Calculated properties

When the As_{C}-Cᵢ associate in cubic diamond (C) (charge 0, spin 1/2, about Cs symmetry, nucleus: C with 4 C at 1.45 to 1.58 Å, 2.22 Å from the atom with the most spin, mean of 2 alike) is calculated with HSE06 hybrid DFT (remark: its atoms moved far from the named sites), the ¹³C hyperfine A-tensor eigenvalue closest to zero is 60.3 MHz, the ¹³C hyperfine principal value A2 (intermediate in magnitude) is 61.4 MHz, the ¹³C hyperfine principal value Azz (largest in magnitude) is 77.4 MHz and the core polarisation term of the ¹³C isotropic HFCC is -3.99 MHz.
When the As_{Si}-Mg_{Si} associate in 4H-SiC (P6₃mc) (4H polytype, charge 0, spin 1/2, on the quasi-cubic site of Si and the quasi-cubic site of Si, about C1 symmetry, nucleus: C with 4 Si at 1.88 to 1.90 Å, 2.87 Å from the atom with the most spin, the lower in isotropic coupling's size of 2 such) is calculated with HSE06 hybrid DFT, the ¹³C hyperfine A-tensor eigenvalue closest to zero is 9.80 MHz, the ¹³C hyperfine principal value A2 (intermediate in magnitude) is 9.93 MHz, the ¹³C hyperfine principal value Azz (largest in magnitude) is 30.1 MHz and the core polarisation term of the ¹³C isotropic HFCC is -7.22 MHz.